Calculated properties

* In3BiTe4 [I4/mmm]: WC (remark: doubtful) density of states within about 0.2 eV of the Fermi level 0.536 states/eV per atom
* Ti2InGa intermetallic [No. 123], in the Ti2InAl lattice: rVV10 density of states within about 0.2 eV of the Fermi level 0.769 states/eV per atom, mean Fermi velocity 3.231 10⁵ m/s
* Hf2Nb2C3N [Pmmm]: BEEF-vdW density of states within about 0.2 eV of the Fermi level 0.244 states/eV per atom
* Cu3AsTe2Se2 [C2], +3% uniaxial strain along [001], other dimensions held: r2SCAN+SOC density of states within about 0.2 eV of the Fermi level 0.317 states/eV per atom
* HfVNi2Ge4 (hafnium vanadium nickel germanide) [No. 99]: GGA-PBEsol density of states within about 0.2 eV of the Fermi level 0.750 states/eV per atom, spin polarisation near the Fermi level -7.99 %, largest spin moment on one atom 0.306 μB
* ruthenium monosilicide [No. 62]: DFT-LDA density of states within about 0.2 eV of the Fermi level 0.635 states/eV per atom, energy relative to the CsCl type structure 97.17 meV/atom
* RhTi3 [Pm-3m], on the lattice of RhAl3: DFT-LDA density of states within about 0.2 eV of the Fermi level 1.695 states/eV per atom, mean Fermi velocity 2.904 10⁵ m/s
* ScAgSn2 [P4/mmm]: DFT-LDA density of states within about 0.2 eV of the Fermi level 0.509 states/eV per atom
* CoLuOP [No. 129], -0.75% (001) biaxial strain: HSE06 hybrid DFT density of states within about 0.2 eV of the Fermi level 0.141 states/eV per atom, spin polarisation near the Fermi level 33.63 %, largest spin moment on one atom 0.731 μB, energy relative to the unstrained cell 1.315 meV/atom, mean in-plane stress, positive in tension -1.829 GPa
* TiPdIn intermetallic [No. 63]: r2SCAN meta-GGA (remark: doubtful: two programs disagree under PBEsol) density of states within about 0.2 eV of the Fermi level 0.499 states/eV per atom, largest spin moment on one atom 0.593 μB
* ZrTiAu intermetallic [No. 107]: r2SCAN+SOC density of states within about 0.2 eV of the Fermi level 0.471 states/eV per atom, mean Fermi velocity 3.600 10⁵ m/s
* Sc2Ga intermetallic [No. 139]: SCAN density of states within about 0.2 eV of the Fermi level 0.941 states/eV per atom, mean Fermi velocity 2.553 10⁵ m/s
* CGe2Si2Zr [No. 44], -1.5% (100) biaxial strain: HISS density of states within about 0.2 eV of the Fermi level 0.181 states/eV per atom, mean in-plane stress, positive in tension -3.339 GPa
* ZrRuZn intermetallic [No. 189]: WC density of states within about 0.2 eV of the Fermi level 0.682 states/eV per atom
* LaY3Ag2 intermetallic [No. 123]: WC density of states within about 0.2 eV of the Fermi level 1.190 states/eV per atom
* Hf5Pd3 intermetallic [No. 123], in the Hf5Ni3 lattice: PBEsol+SOC density of states within about 0.2 eV of the Fermi level 0.738 states/eV per atom